Calculated properties

Within r2SCAN+D3(BJ)-ATM, rhombohedral FrScSe2 (R-3m) is found to have a volume of 29.6 Å³ per atom.